Relaxed structures from a DFT study of the etch step (*C)2(*CH)CH + HCl(g) → (*C)2(*CH)CCl + H2(g) (HCl replacing H) on diamond(100)-(2×1), with one H on each dimer atom

They can include metastable forms, forms that only their symmetry keeps from distorting, and reference structures, such as a clean host or a free molecule. Many lattices were held, and may come from another functional. Learned potentials proposed many of the starting structures, and made any amorphous part.

A slab (128 C, 1 Cl and 33 H atoms), relaxed in r2SCAN+rVV10 with the first 64 atoms held:
162
Lattice="10.0616 0 0 0 10.0616 0 0 0 25" pbc="T T F"
H 0 0.053 6.001
H 2.515 0.054 6
H 5.031 0.055 6
H 7.546 0.054 6
H 0 2.539 6.028
H 2.516 2.54 6.028
H 5.031 2.541 6.029
H 7.546 2.54 6.028
H 0 5.085 6
H 2.516 5.085 6
H 5.031 5.085 6.001
H 7.546 5.085 6
H 0 7.57 6.028
H 2.517 7.57 6.029
H 5.031 7.57 6.028
H 7.544 7.57 6.029
C 0 0.473 7.012
C 2.515 0.473 7.011
C 5.031 0.474 7.012
C 7.546 0.473 7.011
C 0 2.096 7.029
C 2.515 2.097 7.029
C 5.031 2.097 7.03
C 7.546 2.097 7.029
C 0 5.504 7.012
C 2.515 5.504 7.012
C 5.031 5.504 7.012
C 7.546 5.504 7.012
C 0 7.127 7.03
C 2.516 7.127 7.03
C 5.031 7.127 7.029
C 7.546 7.127 7.03
C 1.258 0.11 7.818
C 3.773 0.11 7.818
C 6.288 0.11 7.818
C 8.804 0.11 7.818
C 1.258 2.446 7.843
C 3.773 2.446 7.844
C 6.289 2.446 7.844
C 8.804 2.446 7.843
C 1.258 5.141 7.818
C 3.773 5.141 7.819
C 6.288 5.141 7.819
C 8.804 5.141 7.818
C 1.258 7.477 7.843
C 3.774 7.477 7.843
C 6.288 7.477 7.843
C 8.804 7.477 7.843
C 1.258 3.808 8.638
C 3.773 3.808 8.638
C 6.289 3.808 8.638
C 8.804 3.808 8.638
C 1.258 8.839 8.638
C 3.773 8.839 8.638
C 6.288 8.839 8.638
C 8.804 8.839 8.638
C 1.258 1.258 8.823
C 3.773 1.258 8.823
C 6.288 1.258 8.823
C 8.804 1.258 8.823
C 1.258 6.289 8.823
C 3.773 6.289 8.824
C 6.288 6.289 8.824
C 8.804 6.289 8.823
C 0 3.808 9.563
C 2.515 3.809 9.563
C 5.031 3.808 9.564
C 7.546 3.808 9.563
C 0 8.84 9.563
C 2.516 8.84 9.563
C 5.031 8.84 9.563
C 7.546 8.84 9.563
C 0 1.261 9.675
C 2.515 1.261 9.675
C 5.031 1.261 9.675
C 7.546 1.261 9.675
C 0 6.291 9.675
C 2.515 6.291 9.675
C 5.031 6.291 9.676
C 7.546 6.291 9.675
C 0 2.556 10.457
C 2.515 2.556 10.457
C 5.031 2.556 10.457
C 7.546 2.556 10.457
C 0 7.587 10.456
C 2.515 7.587 10.456
C 5.031 7.587 10.457
C 7.546 7.587 10.456
C 0 0.009 10.568
C 2.515 0.008 10.568
C 5.031 0.009 10.569
C 7.546 0.009 10.569
C 0 5.039 10.569
C 2.515 5.039 10.569
C 5.031 5.039 10.569
C 7.546 5.039 10.569
C 1.258 2.558 11.308
C 3.773 2.558 11.308
C 6.288 2.558 11.308
C 8.804 2.558 11.308
C 1.258 7.589 11.308
C 3.773 7.589 11.307
C 6.289 7.589 11.308
C 8.804 7.589 11.307
C 1.257 0.01 11.494
C 3.773 0.01 11.494
C 6.288 0.01 11.494
C 8.804 0.01 11.494
C 1.258 5.039 11.494
C 3.773 5.039 11.494
C 6.289 5.039 11.494
C 8.804 5.039 11.494
C 1.258 1.371 12.289
C 3.773 1.371 12.289
C 6.288 1.371 12.29
C 8.804 1.371 12.289
C 1.258 3.707 12.313
C 3.773 3.707 12.313
C 6.288 3.707 12.313
C 8.804 3.707 12.313
C 1.258 6.401 12.288
C 3.773 6.401 12.288
C 6.289 6.401 12.288
C 8.804 6.401 12.288
C 1.258 8.738 12.312
C 3.772 8.738 12.311
C 6.288 8.739 12.313
C 8.805 8.738 12.311
C 0 1.722 13.103
C 2.515 1.722 13.103
C 5.03 1.723 13.103
C 7.547 1.723 13.102
C 0 3.344 13.12
C 2.515 3.344 13.12
C 5.03 3.344 13.12
C 7.546 3.344 13.12
C 0 6.752 13.102
C 2.515 6.752 13.103
C 5.031 6.751 13.101
C 7.547 6.751 13.102
C 0.001 8.375 13.118
C 2.515 8.375 13.118
C 5.03 8.373 13.117
C 7.547 8.373 13.115
H 0 1.28 14.107
H 2.515 1.281 14.106
H 5.025 1.287 14.108
H 7.55 1.288 14.109
H 0 3.764 14.133
H 2.515 3.763 14.133
H 5.031 3.761 14.134
H 7.546 3.762 14.134
H 0 6.31 14.106
H 2.515 6.311 14.106
H 5.031 6.308 14.104
H 7.547 6.311 14.106
H 0.002 8.795 14.131
H 2.515 8.796 14.131
H 5.016 8.791 14.132
H 7.562 8.791 14.132
H 6.367 9.701 15.576
Cl 6.191 0.248 16.692

A slab (128 C, 1 Cl and 33 H atoms), relaxed in r2SCAN+rVV10 with the first 64 atoms held:
162
Lattice="10.0616 0 0 0 10.0616 0 0 0 25" pbc="T T F"
H 0 0.053 6.001
H 2.515 0.054 6
H 5.031 0.055 6
H 7.546 0.054 6
H 0 2.539 6.028
H 2.516 2.54 6.028
H 5.031 2.541 6.029
H 7.546 2.54 6.028
H 0 5.085 6
H 2.516 5.085 6
H 5.031 5.085 6.001
H 7.546 5.085 6
H 0 7.57 6.028
H 2.517 7.57 6.029
H 5.031 7.57 6.028
H 7.544 7.57 6.029
C 0 0.473 7.012
C 2.515 0.473 7.011
C 5.031 0.474 7.012
C 7.546 0.473 7.011
C 0 2.096 7.029
C 2.515 2.097 7.029
C 5.031 2.097 7.03
C 7.546 2.097 7.029
C 0 5.504 7.012
C 2.515 5.504 7.012
C 5.031 5.504 7.012
C 7.546 5.504 7.012
C 0 7.127 7.03
C 2.516 7.127 7.03
C 5.031 7.127 7.029
C 7.546 7.127 7.03
C 1.258 0.11 7.818
C 3.773 0.11 7.818
C 6.288 0.11 7.818
C 8.804 0.11 7.818
C 1.258 2.446 7.843
C 3.773 2.446 7.844
C 6.289 2.446 7.844
C 8.804 2.446 7.843
C 1.258 5.141 7.818
C 3.773 5.141 7.819
C 6.288 5.141 7.819
C 8.804 5.141 7.818
C 1.258 7.477 7.843
C 3.774 7.477 7.843
C 6.288 7.477 7.843
C 8.804 7.477 7.843
C 1.258 3.808 8.638
C 3.773 3.808 8.638
C 6.289 3.808 8.638
C 8.804 3.808 8.638
C 1.258 8.839 8.638
C 3.773 8.839 8.638
C 6.288 8.839 8.638
C 8.804 8.839 8.638
C 1.258 1.258 8.823
C 3.773 1.258 8.823
C 6.288 1.258 8.823
C 8.804 1.258 8.823
C 1.258 6.289 8.823
C 3.773 6.289 8.824
C 6.288 6.289 8.824
C 8.804 6.289 8.823
C 0.001 3.808 9.562
C 2.515 3.808 9.563
C 5.03 3.808 9.562
C 7.546 3.808 9.562
C -0.001 8.84 9.564
C 2.516 8.839 9.562
C 5.032 8.84 9.564
C 7.546 8.84 9.564
C -0.001 1.261 9.675
C 2.515 1.261 9.675
C 5.031 1.261 9.675
C 7.546 1.261 9.676
C 2.516 6.29 9.674
C 5.032 6.291 9.676
C 7.546 6.291 9.675
C 10.06 6.292 9.675
C 0 2.556 10.456
C 2.515 2.555 10.457
C 5.03 2.556 10.456
C 7.546 2.556 10.456
C 0 7.588 10.457
C 2.515 7.585 10.453
C 5.031 7.588 10.458
C 7.546 7.587 10.457
C -0.001 0.009 10.571
C 2.515 0.008 10.568
C 5.031 0.009 10.571
C 7.546 0.009 10.572
C 0.001 5.038 10.567
C 2.515 5.038 10.568
C 5.03 5.038 10.567
C 7.546 5.038 10.566
C 1.258 2.558 11.309
C 3.773 2.558 11.308
C 6.288 2.559 11.307
C 8.805 2.56 11.307
C 1.259 7.587 11.305
C 3.772 7.587 11.305
C 6.291 7.587 11.311
C 8.801 7.587 11.31
C 1.258 0.009 11.494
C 3.773 0.009 11.495
C 6.29 0.013 11.501
C 8.802 0.013 11.5
C 1.258 5.038 11.493
C 3.772 5.038 11.493
C 6.287 5.037 11.489
C 8.806 5.037 11.489
C 1.257 1.371 12.291
C 3.773 1.371 12.291
C 6.29 1.377 12.292
C 8.803 1.377 12.292
C 1.258 3.706 12.313
C 3.772 3.706 12.312
C 6.287 3.709 12.309
C 8.805 3.71 12.309
C 1.258 6.399 12.285
C 3.772 6.398 12.286
C 6.287 6.394 12.284
C 8.806 6.395 12.284
C 1.259 8.734 12.307
C 3.771 8.734 12.308
C 6.283 8.739 12.325
C 8.809 8.739 12.323
C -0.001 1.724 13.105
C 2.515 1.722 13.104
C 5.031 1.724 13.105
C 7.546 1.738 13.104
C 0 3.347 13.119
C 2.515 3.345 13.12
C 5.031 3.347 13.119
C 7.546 3.353 13.113
C 0.002 6.749 13.1
C 5.029 6.747 13.1
C 7.546 6.73 13.093
C 2.515 6.751 13.1
C 7.547 8.345 13.114
C 0.008 8.369 13.118
C 2.515 8.373 13.116
C 5.022 8.368 13.119
H 2.514 1.283 14.108
H 5.035 1.282 14.108
H 7.547 1.308 14.106
H 10.057 1.281 14.108
H 0 3.768 14.131
H 2.514 3.765 14.132
H 5.03 3.769 14.13
H 7.547 3.775 14.125
H -0.001 6.31 14.104
H 2.514 6.31 14.104
H 5.031 6.306 14.103
H 7.546 6.308 14.103
H 0.017 8.787 14.126
H 2.514 8.793 14.128
H 5.015 8.784 14.129
Cl 7.55 8.933 14.837
H 0.841 7.604 16.439
H 0.166 7.917 16.411

A slab (128 C, 1 Cl and 33 H atoms), relaxed in r2SCAN+rVV10 with the first 64 atoms held:
162
Lattice="10.0616 0 0 0 10.0616 0 0 0 25" pbc="T T F"
H 0 0.053 6.001
H 2.515 0.054 6
H 5.031 0.055 6
H 7.546 0.054 6
H 0 2.539 6.028
H 2.516 2.54 6.028
H 5.031 2.541 6.029
H 7.546 2.54 6.028
H 0 5.085 6
H 2.516 5.085 6
H 5.031 5.085 6.001
H 7.546 5.085 6
H 0 7.57 6.028
H 2.517 7.57 6.029
H 5.031 7.57 6.028
H 7.544 7.57 6.029
C 0 0.473 7.012
C 2.515 0.473 7.011
C 5.031 0.474 7.012
C 7.546 0.473 7.011
C 0 2.096 7.029
C 2.515 2.097 7.029
C 5.031 2.097 7.03
C 7.546 2.097 7.029
C 0 5.504 7.012
C 2.515 5.504 7.012
C 5.031 5.504 7.012
C 7.546 5.504 7.012
C 0 7.127 7.03
C 2.516 7.127 7.03
C 5.031 7.127 7.029
C 7.546 7.127 7.03
C 1.258 0.11 7.818
C 3.773 0.11 7.818
C 6.288 0.11 7.818
C 8.804 0.11 7.818
C 1.258 2.446 7.843
C 3.773 2.446 7.844
C 6.289 2.446 7.844
C 8.804 2.446 7.843
C 1.258 5.141 7.818
C 3.773 5.141 7.819
C 6.288 5.141 7.819
C 8.804 5.141 7.818
C 1.258 7.477 7.843
C 3.774 7.477 7.843
C 6.288 7.477 7.843
C 8.804 7.477 7.843
C 1.258 3.808 8.638
C 3.773 3.808 8.638
C 6.289 3.808 8.638
C 8.804 3.808 8.638
C 1.258 8.839 8.638
C 3.773 8.839 8.638
C 6.288 8.839 8.638
C 8.804 8.839 8.638
C 1.258 1.258 8.823
C 3.773 1.258 8.823
C 6.288 1.258 8.823
C 8.804 1.258 8.823
C 1.258 6.289 8.823
C 3.773 6.289 8.824
C 6.288 6.289 8.824
C 8.804 6.289 8.823
C 0 3.809 9.563
C 2.515 3.809 9.563
C 5.031 3.809 9.564
C 7.546 3.809 9.563
C 0 8.84 9.563
C 2.515 8.84 9.563
C 5.031 8.84 9.563
C 7.546 8.84 9.563
C 0 1.261 9.675
C 2.515 1.261 9.675
C 5.031 1.261 9.675
C 7.546 1.261 9.675
C 0 6.292 9.675
C 2.515 6.292 9.675
C 5.031 6.291 9.676
C 7.546 6.292 9.675
C 0 2.556 10.457
C 2.516 2.556 10.457
C 5.031 2.556 10.457
C 7.546 2.556 10.457
C 0 7.587 10.456
C 2.515 7.587 10.456
C 5.031 7.587 10.457
C 7.546 7.587 10.456
C 0 0.009 10.569
C 2.515 0.009 10.569
C 5.031 0.009 10.569
C 7.546 0.009 10.569
C 0 5.039 10.568
C 2.515 5.04 10.569
C 5.031 5.039 10.569
C 7.547 5.039 10.568
C 1.258 2.559 11.308
C 3.773 2.559 11.308
C 6.289 2.559 11.309
C 8.804 2.559 11.308
C 1.258 7.589 11.308
C 3.773 7.59 11.308
C 6.288 7.589 11.308
C 8.804 7.59 11.307
C 1.258 0.01 11.494
C 3.773 0.01 11.494
C 6.289 0.01 11.495
C 8.804 0.01 11.494
C 1.258 5.04 11.494
C 3.773 5.04 11.494
C 6.289 5.039 11.494
C 8.805 5.04 11.493
C 1.258 1.372 12.289
C 3.773 1.372 12.289
C 6.289 1.372 12.29
C 8.804 1.372 12.29
C 1.258 3.707 12.313
C 3.773 3.708 12.313
C 6.289 3.708 12.313
C 8.805 3.708 12.313
C 1.258 6.402 12.289
C 3.772 6.403 12.287
C 6.288 6.401 12.287
C 8.805 6.402 12.287
C 1.258 8.738 12.313
C 3.772 8.739 12.312
C 6.289 8.738 12.313
C 8.805 8.738 12.312
C 0.001 1.723 13.103
C 2.516 1.723 13.103
C 5.031 1.723 13.104
C 7.547 1.724 13.103
C 0.001 3.345 13.119
C 2.516 3.345 13.12
C 5.031 3.346 13.12
C 7.547 3.347 13.12
C 0 6.753 13.103
C 2.515 6.754 13.103
C 5.03 6.751 13.101
C 7.547 6.75 13.1
C 0 8.376 13.12
C 2.515 8.376 13.119
C 5.03 8.376 13.119
C 7.547 8.375 13.118
H 0.002 1.282 14.107
H 2.516 1.282 14.108
H 5.03 1.283 14.108
H 7.548 1.286 14.109
H 0.001 3.766 14.132
H 2.516 3.765 14.132
H 5.031 3.767 14.133
H 7.546 3.768 14.133
H -0.001 6.312 14.107
H 2.518 6.313 14.107
H 5.021 6.299 14.1
H 7.557 6.294 14.098
H 0 8.795 14.133
H 2.514 8.796 14.132
H 5.024 8.804 14.13
H 7.554 8.806 14.129
H 6.362 7.478 15.524
Cl 6.283 7.132 16.756

A slab (128 C, 1 Cl and 33 H atoms), relaxed in r2SCAN+rVV10 with the first 64 atoms held:
162
Lattice="10.0616 0 0 0 10.0616 0 0 0 25" pbc="T T F"
H 0 0.053 6.001
H 2.515 0.054 6
H 5.031 0.055 6
H 7.546 0.054 6
H 0 2.539 6.028
H 2.516 2.54 6.028
H 5.031 2.541 6.029
H 7.546 2.54 6.028
H 0 5.085 6
H 2.516 5.085 6
H 5.031 5.085 6.001
H 7.546 5.085 6
H 0 7.57 6.028
H 2.517 7.57 6.029
H 5.031 7.57 6.028
H 7.544 7.57 6.029
C 0 0.473 7.012
C 2.515 0.473 7.011
C 5.031 0.474 7.012
C 7.546 0.473 7.011
C 0 2.096 7.029
C 2.515 2.097 7.029
C 5.031 2.097 7.03
C 7.546 2.097 7.029
C 0 5.504 7.012
C 2.515 5.504 7.012
C 5.031 5.504 7.012
C 7.546 5.504 7.012
C 0 7.127 7.03
C 2.516 7.127 7.03
C 5.031 7.127 7.029
C 7.546 7.127 7.03
C 1.258 0.11 7.818
C 3.773 0.11 7.818
C 6.288 0.11 7.818
C 8.804 0.11 7.818
C 1.258 2.446 7.843
C 3.773 2.446 7.844
C 6.289 2.446 7.844
C 8.804 2.446 7.843
C 1.258 5.141 7.818
C 3.773 5.141 7.819
C 6.288 5.141 7.819
C 8.804 5.141 7.818
C 1.258 7.477 7.843
C 3.774 7.477 7.843
C 6.288 7.477 7.843
C 8.804 7.477 7.843
C 1.258 3.808 8.638
C 3.773 3.808 8.638
C 6.289 3.808 8.638
C 8.804 3.808 8.638
C 1.258 8.839 8.638
C 3.773 8.839 8.638
C 6.288 8.839 8.638
C 8.804 8.839 8.638
C 1.258 1.258 8.823
C 3.773 1.258 8.823
C 6.288 1.258 8.823
C 8.804 1.258 8.823
C 1.258 6.289 8.823
C 3.773 6.289 8.824
C 6.288 6.289 8.824
C 8.804 6.289 8.823
C 0 3.809 9.563
C 2.515 3.809 9.563
C 5.031 3.809 9.564
C 7.546 3.809 9.563
C 0 8.839 9.563
C 2.516 8.839 9.563
C 5.031 8.84 9.563
C 7.546 8.839 9.563
C 0 1.261 9.675
C 2.515 1.261 9.675
C 5.031 1.261 9.675
C 7.546 1.261 9.675
C 0 6.292 9.675
C 2.516 6.292 9.675
C 5.031 6.292 9.676
C 7.546 6.292 9.675
C 0 2.556 10.456
C 2.516 2.556 10.456
C 5.031 2.556 10.456
C 7.546 2.556 10.457
C 0 7.587 10.457
C 2.516 7.587 10.456
C 5.031 7.587 10.457
C 7.546 7.587 10.457
C 0 0.009 10.569
C 2.516 0.009 10.568
C 5.031 0.009 10.569
C 7.546 0.009 10.568
C 0 5.04 10.569
C 2.516 5.04 10.569
C 5.031 5.04 10.569
C 7.546 5.04 10.569
C 1.258 2.559 11.308
C 3.773 2.559 11.308
C 6.288 2.559 11.308
C 8.804 2.559 11.308
C 1.258 7.589 11.308
C 3.773 7.59 11.308
C 6.288 7.589 11.308
C 8.804 7.589 11.308
C 1.258 0.009 11.493
C 3.773 0.009 11.494
C 6.288 0.009 11.494
C 8.804 0.009 11.494
C 1.258 5.04 11.494
C 3.773 5.04 11.495
C 6.289 5.041 11.494
C 8.804 5.04 11.494
C 1.259 1.371 12.288
C 3.773 1.371 12.289
C 6.287 1.371 12.288
C 8.804 1.37 12.289
C 1.259 3.708 12.312
C 3.773 3.707 12.312
C 6.288 3.708 12.313
C 8.804 3.708 12.313
C 1.258 6.402 12.289
C 3.773 6.403 12.289
C 6.288 6.402 12.29
C 8.804 6.402 12.289
C 1.258 8.738 12.312
C 3.773 8.739 12.313
C 6.288 8.738 12.313
C 8.804 8.738 12.313
C 0.002 1.724 13.099
C 2.516 1.722 13.103
C 5.031 1.722 13.103
C 7.545 1.724 13.099
C 0.001 3.346 13.119
C 2.516 3.345 13.12
C 5.031 3.345 13.12
C 7.546 3.346 13.119
C 0 6.753 13.103
C 2.515 6.754 13.103
C 5.031 6.754 13.103
C 7.547 6.753 13.103
C 0.001 8.375 13.119
C 2.515 8.376 13.119
C 5.031 8.377 13.12
C 7.546 8.375 13.119
H 0.016 1.285 14.106
H 2.515 1.281 14.107
H 5.032 1.281 14.107
H 7.531 1.285 14.106
H 0.002 3.765 14.132
H 2.516 3.765 14.132
H 5.031 3.765 14.132
H 7.547 3.765 14.132
H 0 6.314 14.108
H 2.515 6.313 14.107
H 5.031 6.313 14.107
H 7.546 6.314 14.108
H 0.006 8.789 14.135
H 2.513 8.796 14.132
H 5.032 8.797 14.133
H 7.542 8.789 14.134
H 8.811 0.352 15.514
Cl 8.721 10.014 16.729

A slab (128 C, 1 Cl and 31 H atoms), relaxed in r2SCAN+rVV10 with the first 64 atoms held:
160
Lattice="10.0616 0 0 0 10.0616 0 0 0 25" pbc="T T F"
H 0 0.053 6.001
H 2.515 0.054 6
H 5.031 0.055 6
H 7.546 0.054 6
H 0 2.539 6.028
H 2.516 2.54 6.028
H 5.031 2.541 6.029
H 7.546 2.54 6.028
H 0 5.085 6
H 2.516 5.085 6
H 5.031 5.085 6.001
H 7.546 5.085 6
H 0 7.57 6.028
H 2.517 7.57 6.029
H 5.031 7.57 6.028
H 7.544 7.57 6.029
C 0 0.473 7.012
C 2.515 0.473 7.011
C 5.031 0.474 7.012
C 7.546 0.473 7.011
C 0 2.096 7.029
C 2.515 2.097 7.029
C 5.031 2.097 7.03
C 7.546 2.097 7.029
C 0 5.504 7.012
C 2.515 5.504 7.012
C 5.031 5.504 7.012
C 7.546 5.504 7.012
C 0 7.127 7.03
C 2.516 7.127 7.03
C 5.031 7.127 7.029
C 7.546 7.127 7.03
C 1.258 0.11 7.818
C 3.773 0.11 7.818
C 6.288 0.11 7.818
C 8.804 0.11 7.818
C 1.258 2.446 7.843
C 3.773 2.446 7.844
C 6.289 2.446 7.844
C 8.804 2.446 7.843
C 1.258 5.141 7.818
C 3.773 5.141 7.819
C 6.288 5.141 7.819
C 8.804 5.141 7.818
C 1.258 7.477 7.843
C 3.774 7.477 7.843
C 6.288 7.477 7.843
C 8.804 7.477 7.843
C 1.258 3.808 8.638
C 3.773 3.808 8.638
C 6.289 3.808 8.638
C 8.804 3.808 8.638
C 1.258 8.839 8.638
C 3.773 8.839 8.638
C 6.288 8.839 8.638
C 8.804 8.839 8.638
C 1.258 1.258 8.823
C 3.773 1.258 8.823
C 6.288 1.258 8.823
C 8.804 1.258 8.823
C 1.258 6.289 8.823
C 3.773 6.289 8.824
C 6.288 6.289 8.824
C 8.804 6.289 8.823
C 0 3.809 9.562
C 2.515 3.808 9.563
C 5.03 3.809 9.563
C 7.546 3.809 9.562
C -0.001 8.84 9.564
C 2.516 8.839 9.562
C 5.032 8.84 9.564
C 7.546 8.84 9.565
C -0.001 1.261 9.676
C 2.516 1.261 9.675
C 5.032 1.261 9.676
C 7.546 1.261 9.676
C -0.001 6.292 9.675
C 2.515 6.291 9.674
C 5.032 6.292 9.676
C 7.546 6.292 9.675
C 0 2.556 10.456
C 2.515 2.556 10.456
C 5.031 2.556 10.456
C 7.546 2.557 10.456
C 0 7.588 10.458
C 2.516 7.586 10.454
C 5.031 7.588 10.458
C 7.546 7.588 10.458
C -0.001 0.009 10.571
C 2.516 0.009 10.568
C 5.032 0.009 10.571
C 7.546 0.009 10.573
C 0.001 5.039 10.566
C 2.515 5.039 10.567
C 5.03 5.039 10.567
C 7.546 5.039 10.566
C 1.258 2.558 11.308
C 3.773 2.558 11.308
C 6.288 2.56 11.307
C 8.805 2.56 11.307
C 1.259 7.588 11.305
C 3.772 7.588 11.306
C 6.291 7.588 11.311
C 8.801 7.588 11.311
C 1.258 0.01 11.495
C 3.773 0.009 11.494
C 6.291 0.013 11.501
C 8.802 0.013 11.501
C 1.259 5.039 11.492
C 3.772 5.039 11.492
C 6.286 5.038 11.49
C 8.806 5.038 11.489
C 1.257 1.372 12.29
C 3.774 1.372 12.29
C 6.29 1.378 12.292
C 8.803 1.378 12.292
C 1.258 3.708 12.312
C 3.773 3.708 12.312
C 6.288 3.711 12.309
C 8.805 3.71 12.309
C 1.259 6.401 12.286
C 3.772 6.4 12.286
C 6.286 6.395 12.286
C 8.807 6.395 12.285
C 1.259 8.736 12.308
C 3.771 8.736 12.308
C 6.284 8.74 12.325
C 8.809 8.74 12.325
C -0.001 1.726 13.105
C 2.516 1.723 13.103
C 5.031 1.725 13.105
C 7.546 1.74 13.105
C 0 3.348 13.118
C 2.516 3.346 13.119
C 5.031 3.348 13.118
C 7.546 3.354 13.113
C 0.002 6.75 13.101
C 7.546 6.73 13.094
C 2.515 6.752 13.101
C 5.029 6.75 13.102
C 7.546 8.347 13.115
C 0.008 8.371 13.12
C 2.515 8.375 13.116
C 5.022 8.371 13.12
H 2.516 1.282 14.107
H 5.035 1.283 14.108
H 7.546 1.31 14.107
H 10.056 1.284 14.108
H 2.516 3.767 14.131
H 5.031 3.77 14.13
H 7.547 3.777 14.124
H 10.06 3.77 14.13
H 0.002 6.311 14.106
H 2.516 6.311 14.104
H 5.03 6.311 14.106
H 7.546 6.309 14.104
H 0.015 8.789 14.128
H 2.515 8.797 14.128
H 5.014 8.789 14.129
Cl 7.546 8.934 14.838
